DFT results

bare NiSi(010), in the setting Pnma, whose b is the shortest axis, surface Ni atom (bonded to 3 Si, and to N of the adsorbate; level with the adsorbate-free surface's top heavy atom) beside reacted NO (split into N (on Ni and Si) and O (on Si)), coverage 0.89 per nm² | r2SCAN ΔSCF on r2SCAN+rVV10 geometries (remark: its lab check passed, but had no case like this; the thin slab distorts; the surface is metastable, as it has a lower form; other products may be lower) | Ni 2p3/2 core-level shift with respect to the substrate line -1.13 eV | initial-state component of the Ni 2p3/2 binding energy shift with respect to the substrate line -0.97 eV | Ni 2p3/2 core-level shift from the substrate line (final-state part only) -0.16 eV